Computed values

Ti4Ag3Au5 [Imm2, no. 44]; OFR2; calculated band-gap energy: 0.00 eV
(100)-oriented AgBGeO4 surface [I-4, no. 82], 4.9 Å thin film; LAK; calculated band-gap energy: 2.52 eV
YTi2Ru3 [P4/mmm, no. 123]; PBEsol; calculated band-gap energy: 0.00 eV
Au6AgIn3 [P21/m], (001) surface, 10.1 Å film; PBEsol; calculated band-gap energy: 0.00 eV
(110)-oriented Co3Si surface [Cmcm, no. 63], 14.2 Å thin film; HSE06; calculated band-gap energy: 0.00 eV; vs experiment: bulk Co3Si (phase not stated): band gap 0 eV (metallic, no gap)
(010)-oriented La3Bi7 surface [Cmmm, no. 65], 13.1 Å thin film; r²SCAN; calculated band-gap energy: 0.00 eV
(10-10)-oriented ScHf2Rh4Zn surface [R-3m, no. 166], 5.2 Å thin film; PBEsol; calculated band-gap energy: 0.00 eV
KTlCdSnTe4 [I222], (010) surface, 8.4 Å film; r²SCAN; calculated band-gap energy: 1.73 eV
LaAuZn2In [I-4m2], (100) surface, 4.4 Å film; HSE06; calculated band-gap energy: 0.00 eV
(010)-oriented Pd2B surface [Pnnm, no. 58], 10.2 Å thin film; SG4; calculated band-gap energy: 0.00 eV
CuCdHgGaSe4 [C2]; vdW-DF-C09; calculated band-gap energy: 0.00 eV
VSn3S3Se5 [Pm], sheet, 2 layers; HSE06+D3(BJ) (remark: doubtful: the cells may be in different spin or electronic states, so their differences needn't come from the stated change); calculated band-gap energy: 0.42 eV